Computed values

rhombohedral Li7 O6 Ta1 in R3, +2.4% biaxial (0001) strain at constant perpendicular cell length | PBEsol | calculated energy band gap 4.40 eV
Ga4SnAs2Se in I-42m | TM | calculated energy band gap 0.45 eV
tetragonal Cu2 P1 Sr1 in I-4m2 | LDA | calculated energy band gap 0.00 eV
Pb2BiNbO6 in P4/mmm | optB88-vdW | calculated energy band gap 0.00 eV
HfTi3Ge2C6 in P3m1 | B1WC | calculated energy band gap 1.70 eV
orthorhombic Ag2 Cd1 Ge1 S2 Se2 in Fmm2, using the Ag2CdSiS2Se2 cell parameters | HSE06 | calculated energy band gap 1.25 eV
Fr2MnCl6 in Fm-3m | HSE06 | calculated energy band gap 2.34 eV
tetragonal zinc aluminum sulfide in P-42m | MS2 | calculated energy band gap 3.45 eV; vs measured: ZnAl2S4 (spinel, Fd-3m): band gap 3.42 eV
In3As2Sb in P63mc | LAK | calculated energy band gap 0.00 eV
monoclinic Pt1 S2 Se1 Sn1 Te1 in C2/m, -1.2% [010] uniaxial strain | N12-SX | calculated energy band gap 1.27 eV
rhombohedral Al2 Br6 Ra1 in R3 | r2SCAN+D3(BJ) | calculated energy band gap 3.81 eV
K5H4F in R-3m, +3.6% shear strain between [0001] and [11-20] | AM05 | calculated energy band gap 3.33 eV